First-principles data

Q: What does DFT (PBEsol) give for Heusler LuCu2In (Fm-3m)?
A: The modulus of rigidity is 46 GPa and the tensile modulus is 121 GPa.

Task: estimate the r2SCAN+rVV10 result for rhombohedral Na3Mg2In3 (R-3m, #166).
Answer: modulus of rigidity 14 GPa and tensile modulus 36 GPa

Task: estimate the r2SCAN meta-GGA result for Ca4PdO6 (R-3c).
Answer: modulus of rigidity 61 GPa and tensile modulus 156 GPa

Q: What does r2SCAN+rVV10 give for trigonal Sn2Sb2Se5 (P-3m1, #164)?
A: The modulus of rigidity is 24 GPa and the tensile modulus is 61 GPa.

Task: estimate the r2SCAN meta-GGA result for tetragonal BaAl3Sn (I4mm, #107).
Answer: modulus of rigidity 29 GPa and tensile modulus 73 GPa

Q: What does r2SCAN meta-GGA give for YMgAl (P-62m)?
A: The modulus of rigidity is 48 GPa and the tensile modulus is 114 GPa.

Q: What does r2SCAN+U give for cubic Sr16YCo7Nb8O48 (Fm-3m, #225)?
A: The modulus of rigidity is 110 GPa and the tensile modulus is 274 GPa.

Task: estimate the r2SCAN meta-GGA result for orthorhombic AgZnInSe3 (C2221, #20).
Answer: modulus of rigidity 18 GPa and tensile modulus 48 GPa

Task: estimate the r2SCAN meta-GGA result for orthorhombic Mg3Ni4Si4 (Immm, #71).
Answer: modulus of rigidity 58 GPa and tensile modulus 152 GPa

Q: What does r2SCAN meta-GGA give for 2H-YCuO2 (P63/mmc)?
A: The modulus of rigidity is 36 GPa and the tensile modulus is 100 GPa.

Q: What does r2SCAN+rVV10 give for triclinic BC18O2F15 (P-1, #2)?
A: The modulus of rigidity is 4 GPa and the tensile modulus is 11 GPa.

Q: What does r2SCAN meta-GGA give for Dy4Ni3Ge (Pmm2)?
A: The modulus of rigidity is 24 GPa and the tensile modulus is 66 GPa.

Task: estimate the r2SCAN+rVV10 result for orthorhombic MgCd2Te2S (Cmc21, #36).
Answer: modulus of rigidity 15 GPa and tensile modulus 40 GPa

Q: What does r2SCAN meta-GGA give for Pt13B2 (P-1)?
A: The modulus of rigidity is 61 GPa and the tensile modulus is 168 GPa.

Q: What does r2SCAN meta-GGA give for tetragonal BaMnRuP2 (P4/nmm, #129)?
A: The modulus of rigidity is 42 GPa and the tensile modulus is 107 GPa.

Q: What does r2SCAN+U give for rhombohedral Sr3Fe2(SeO3)6 (R-3c, #167)?
A: The modulus of rigidity is 28 GPa and the tensile modulus is 71 GPa.

Q: What does r2SCAN+U give for triclinic SnMo7(P2O7)8 (P-1, #2)?
A: The modulus of rigidity is 45 GPa and the tensile modulus is 109 GPa.

Q: What does r2SCAN meta-GGA give for orthorhombic YNi4Si (Cmmm, #65)?
A: The modulus of rigidity is 79 GPa and the tensile modulus is 204 GPa.

Task: estimate the r2SCAN meta-GGA result for monoclinic TiNbSbO6 (P21/c, #14).
Answer: modulus of rigidity 63 GPa and tensile modulus 160 GPa

Q: What does r2SCAN meta-GGA give for hexagonal Hf2PdAl3 (P63/mmc, #194)?
A: The modulus of rigidity is 90 GPa and the tensile modulus is 223 GPa.

Task: estimate the DFT (PBEsol) result for Zr2Au3 (P4/nmm).
Answer: modulus of rigidity 58 GPa and tensile modulus 156 GPa

Task: estimate the r2SCAN meta-GGA result for tetragonal ScSi2 (scandium disilicide) (I41/amd, #141).
Answer: modulus of rigidity 73 GPa and tensile modulus 173 GPa

Task: estimate the r2SCAN+rVV10 result for rhombohedral K4CdCl6 (potassium hexachlorocadmate) (R-3c, #167).
Answer: modulus of rigidity 12 GPa and tensile modulus 30 GPa

Task: estimate the r2SCAN meta-GGA result for tetragonal FeCrTeO6 (P42nm, #102).
Answer: modulus of rigidity 105 GPa and tensile modulus 270 GPa

Task: estimate the r2SCAN meta-GGA result for orthorhombic Mg5In2 (Ibam, #72).
Answer: modulus of rigidity 21 GPa and tensile modulus 55 GPa

Q: What does r2SCAN+rVV10 give for Pb2SeBr2 (P-3m1)?
A: The modulus of rigidity is 11 GPa and the tensile modulus is 29 GPa.

Q: What does r2SCAN meta-GGA give for orthorhombic SmNi4Si (Cmmm, #65)?
A: The modulus of rigidity is 73 GPa and the tensile modulus is 191 GPa.

Task: estimate the r2SCAN meta-GGA result for LiInCr4S8 (F-43m).
Answer: modulus of rigidity 35 GPa and tensile modulus 92 GPa

Task: estimate the r2SCAN meta-GGA result for orthorhombic CuSbSe (Pnma, #62).
Answer: modulus of rigidity 25 GPa and tensile modulus 65 GPa

Q: What does r2SCAN+rVV10 give for Zn4Se3S (I-42m)?
A: The modulus of rigidity is 31 GPa and the tensile modulus is 81 GPa.

Q: What does r2SCAN+U give for pyroxene CaMnGe2O6?
A: The modulus of rigidity is 47 GPa and the tensile modulus is 123 GPa.

Q: What does r2SCAN+rVV10 give for orthorhombic U2Tc (Cmmm, #65)?
A: The modulus of rigidity is 48 GPa and the tensile modulus is 132 GPa.